GdNi4In (#216)
functional: PBEsol+DMFT
largest local d moment surviving at long times in the paramagnet: 0.088 Bohr magnetons
largest instantaneous d-electron local moment: 1.015 Bohr magnetons
mass enhancement m*/m: 1.492

ScIrCo4 (#216)
functional: PBEsol+DMFT
largest local d moment surviving at long times in the paramagnet: 0.769 Bohr magnetons
largest instantaneous d-electron local moment: 1.597 Bohr magnetons
mass enhancement m*/m: 2.020

Nb4Mo3Ir (#47)
functional: PBEsol+DMFT
largest local d moment surviving at long times in the paramagnet: 0.095 Bohr magnetons
largest instantaneous d-electron local moment: 1.732 Bohr magnetons
mass enhancement m*/m: 1.086

Zn2TiO4 (#164)
functional: PBEsol+DMFT
largest local d moment surviving at long times in the paramagnet: 0.000 Bohr magnetons
largest instantaneous d-electron local moment: 1.224 Bohr magnetons

Nb2IrAl3 (#194)
functional: PBEsol+DMFT
largest local d moment surviving at long times in the paramagnet: 0.086 Bohr magnetons
largest instantaneous d-electron local moment: 1.746 Bohr magnetons
mass enhancement m*/m: 1.079

SrRuZnH6 (#160), cell parameters taken from SrRuCdH6
functional: PBEsol+DMFT
largest local d moment surviving at long times in the paramagnet: 0.051 Bohr magnetons
largest instantaneous d-electron local moment: 1.229 Bohr magnetons

V2MoFe (#225)
functional: PBEsol+DMFT
largest local d moment surviving at long times in the paramagnet: 0.198 Bohr magnetons
largest instantaneous d-electron local moment: 1.831 Bohr magnetons
mass enhancement m*/m: 1.235

MnFe2Al3 (#123), under 4 GPa
functional: PBEsol+DMFT
largest local d moment surviving at long times in the paramagnet: 2.047 Bohr magnetons
largest instantaneous d-electron local moment: 2.606 Bohr magnetons

CrB4 (#71), (001) in-plane biaxial strain of -0.8%
functional: PBEsol+DMFT
largest local d moment surviving at long times in the paramagnet: 0.000 Bohr magnetons
largest instantaneous d-electron local moment: 1.773 Bohr magnetons
mass enhancement m*/m: 1.106

NiAs-type TiS
functional: PBEsol+DMFT
largest local d moment surviving at long times in the paramagnet: 0.214 Bohr magnetons
largest instantaneous d-electron local moment: 1.623 Bohr magnetons
mass enhancement m*/m: 1.286

Sc3Co2Ga (P4/mmm)
functional: PBEsol+DMFT
largest local d moment surviving at long times in the paramagnet: 0.365 Bohr magnetons
largest instantaneous d-electron local moment: 1.465 Bohr magnetons
mass enhancement m*/m: 1.607

CrB-type VB (#63)
functional: PBEsol+DMFT
largest local d moment surviving at long times in the paramagnet: 0.055 Bohr magnetons
largest instantaneous d-electron local moment: 1.764 Bohr magnetons
mass enhancement m*/m: 1.176